DFT results

| Formula | Symmetry | System | Method | Remark | Result |
|---|---|---|---|---|---|
| gas-phase dissociative electron attachment e⁻ + ZrMe(OMe) → Zr(OMe)⁻ + CH3 | - | - | CCSD(T)//ωB97X-D3(BJ) | not checked against measurements; a ground state's spin is unsure | E_th (thermochemical, 0 K) 2.28 eV |
| vacuum-separated HfO2 (111) slab containing 5 cation planes and constructed from the non-centrosymmetric orthorhombic structure (space group Pca2_1) | - | polar axis c, 1×2 cell, with 1 × (O²⁻ added on the positive face and O²⁻ taken off on the negative face) per 90 Å² cell | r²SCAN+rVV10 | not checked against measurements; the k-mesh can miss a band edge | EA (bulk band edge, positive polar face) 2.47 eV; E_ea relative to the bulk conduction-band edge (negatively polarised face) 2.22 eV |
| gaseous TaCl3Br | - | name: bromotrichlorotantalum | PBE0-D3(BJ)//ωB97X-D3(BJ) | not checked against measurements | ionisation energy (vertical) 7.50 eV; adiabatic ionization energy (AIE) 7.06 eV; vertical electron affinity EA_v 1.64 eV |
| InP (F-43m) with Be replacing 1.56% of the In atoms (3.1×10²⁰ cm⁻³) | - | periodic array of neutral dopants, at the undoped r2SCAN+rVV10 lattice, no spin-orbit coupling | r²SCAN | the same calculation in HSE06 missed its lab check | blue shift of the absorption edge 0.215 eV; m*_h,opt 0.505 m0; bare plasma energy 0.915 eV |
| InPdLu | P-62m, hexagonal | - | PBEsol + Boltzmann transport | the same calculation in r2SCAN missed its lab check | phonon-limited electrical resistivity along a at 295 K 57.4 micro-ohm cm; ρ_ph along the c axis at 295 K 24.2 micro-ohm cm; average electrical resistivity over crystal directions at 295 K, phonon scattering only 39.4 micro-ohm cm |
| bare Mo(110) surface | - | GaCl3 adsorbed on a full inhibitor layer of aniline (bound by aniline → C6H6N* + ½ H2; 2.6 per nm²), less one molecule per cell,, 1.54 nm² cell | transition-state theory on optB88-vdW//r²SCAN+rVV10 | not checked against measurements; with estimated vibrations | E_a(molecular desorption, 250 °C) in the Arrhenius rate law 1.58 eV; log10 of the rate coefficient for molecular desorption in s⁻¹ at 150 °C -1.7; log10 of the rate coefficient for molecular desorption in s⁻¹ at 250 °C 2.0; log10 of the rate coefficient for molecular desorption in s⁻¹ at 350 °C 4.4 |
| amorphous In-Zn oxide (In:Zn = 1:3) | - | O atom (bonded to 1 In and 3 Zn; 3.02 Å from the defect) at an O vacancy holding two H (charge +2; as one H on metal and a hydroxyl; the missing O was bonded to 2 In and 2 Zn; nearest metals Zn at 1.8 Å, Zn at 2.3 Å, In at 2.5 Å, In at 2.6 Å and Zn at 2.8 Å) | LAK on r²SCAN geometries | such values missed their lab check; a learned potential made the glass | ¹⁷O quadrupolar coupling constant C_Q 2.67 MHz |
| gaseous CH3OO | - | name: methylperoxyl radical | ωB97M-V//ωB97X-D3(BJ) | not checked against measurements | ionisation energy (vertical) 10.60 eV; vertical electron affinity EA_v 0.52 eV; VDE of the anion 1.44 eV |
| amorphous mixed oxide of indium, gallium and zinc in the atomic proportions 3:1:1 | - | In atom (neighbours O at 2.05, 2.11, 2.21 and 2.27 Å; nearest metal Zn at 2.79 Å; 2.06 Å from the defect) with the most spin in its sphere at an O vacancy (charge +1; the missing O was bonded to 2 In and 2 Zn; nearest metals Zn at 1.7 Å, In at 2.1 Å, Zn at 2.3 Å, In at 2.4 Å and In at 3.8 Å) | LAK on r²SCAN geometries | not checked against measurements; a learned potential made the glass; it may ionize in a larger cell; the isotropic part lacks core polarization; this form is never the stable one in HSE06 | isotropic hyperfine parameter a for In-115 2461 MHz; ¹¹⁵In hyperfine coupling tensor principal component (smallest in magnitude) 2392 MHz; principal value of A(¹¹⁵In) with the second-largest magnitude 2396 MHz; ¹¹⁵In hyperfine coupling tensor principal component (largest in magnitude) 2593 MHz |
| process e⁻ + ZrCl4(AsH3) → ZrCl4⁻ + AsH3 (DEA, gas phase) | - | - | r²SCAN-D4//ωB97X-D3(BJ) | not checked against measurements | E_th (thermochemical, 0 K) -1.26 eV |
| gaseous Al(SiF3)F2 | - | - | ωB97X-D3(BJ) | - | total dipole moment 0.33 D |
| the aqueous conversion of [AsO2(HO2)(OH)]⁻ (tetrahedral, singlet, ligand bound by 1 O, protonated at O) to [As(HO2)(OH)5]⁻ (octahedral, singlet, ligand bound by 1 O, protonated at O) | - | balanced by liquid water; ligand, in any protonation state: peroxide | r²SCAN-D4/SMD//B3LYP-D4 with no outer waters | not checked against measurements | standard Gibbs free energy change at 25 °C 19.7 kJ/mol |
| Ru2SrAs2 | I4/mmm, tetragonal | r2SCAN structure | LAK + Boltzmann transport with a constant mean free path | not checked against measurements | transverse Lorentz-force magnetoresistance Δρ/ρ (mean over three axes, B × MFP = 100 T nm) 0.45 %; transverse Lorentz-force magnetoresistance Δρ/ρ (mean over three axes, B × MFP = 1000 T nm) 18 %; orbital magnetoresistance with field parallel to current (average of three axes, B times mean free path = 100 T nm) 0.077 %; orbital magnetoresistance with field parallel to current (average of three axes, B times mean free path = 1000 T nm) 2.0 % |
| an extra H atom in amorphous Mo2C | - | in one cell, at the highest saddle of the easiest endless path, with nearby atoms Mo 1.75, Mo 1.80, Mo 1.81 Å away | r²SCAN | a learned potential made the glass | imaginary vibrational frequency of H in the fixed host (lowest of three modes) 655 cm⁻¹; H vibrational frequency (host atoms fixed, middle of three modes) 1707 cm⁻¹; hydrogen vibrational wavenumber in the fixed host (highest of three modes) 1882 cm⁻¹ |
| Mg+Ti co-substituted GaN in the zinc blende structure (cation site fractions: Mg 4.17%, Ti 4.17%) | - | stress-free, one quasi-random Ga44Mg2Ti2N48 cell | r²SCAN+rVV10 | not checked against measurements | unit-cell edge length a 4.502 angstrom |
| gaseous HfMeF3 | - | name: trifluoro(methyl)hafnium | ωB97M-V//ωB97X-D3(BJ) | - | C 2p character of the vertically ionized orbital 71 %; Hf 5d character of the vertically ionized orbital 12 %; Hf 6s character of the vertically ionized orbital 5 %; H 1s character of the vertically ionized orbital 4 %; r_rms (ionized orbital, vertical ionization) 1.3 angstrom |